compound  symmetry  system  functional  remark  result  expt.
TiSi  Cmmm  -  PET-MAD-S 1.6 (machine-learned potential)  -  volume 15 Å³/atom  -
NaCl  -  (110) facet, 7.9 Å film  DFT-PBEsol  -  mean distance to the nearest neighbour 2.707 Å; distance between the film's outermost nuclei 5.996 Å; shortest distance between two atoms 2.688 Å  -
Al4As2PSb  Pm  -  DFT-PBEsol  -  volume 24 Å³/atom  -
ordered Hf0.5Zr0.5Mo2  F-43m  -  RPBE  -  density of states within about 0.4 eV of the Fermi level 0.619 states/eV per atom  -
NiCu2  -  (010)-oriented slab, about 7 Å thick, with Au for the outermost Cu  DFT-PBEsol  doubtful  density of states within about 0.2 eV of the Fermi level 0.858 states/eV per atom  -
gray tin (Sn)  -  substitutional As, 1 in 32  DFT (LDA)  doubtful  density of states within about 0.4 eV of the Fermi level 0.124 states/eV per atom  -
corundum-type Ti2O3  R-3c  -  DFT-PBEsol  -  lattice constant a 5.049 Å; lattice constant c 13.90 Å; density 4.665 g/cm³; mean distance to the nearest neighbour 2.002 Å; shortest distance between two atoms 2.002 Å  a = 5.15 Å (rhombohedral), density = 4.59 g/cm³
Co2NiSi6  C2/m  Cu substitutional on Ni, 1 in 4  optB88-vdW  -  density of states within about 0.4 eV of the Fermi level 0.230 states/eV per atom  -
Zr4CN3  Pm-3m  Pb substitutional on Zr (next to 2 C and 4 N), 25% Pb  optB88-vdW  -  density of states within about 0.4 eV of the Fermi level 0.317 states/eV per atom  -
ordered Zr0.5Ti0.5Si  Pmn21  (100) facet, 7.4 Å film  DFT-PBEsol  -  density of states within about 0.2 eV of the Fermi level 0.593 states/eV per atom  -
ordered Ge1.5Si1.5N4  P-6  Sb substitutional on Ge, 1 in 6  DFT-PBE  -  substitution energy 3.9 eV  -
Li8In4AlGaAs2  C2/m  -  DFT-PBEsol  -  energy of formation -0.3 eV/atom  -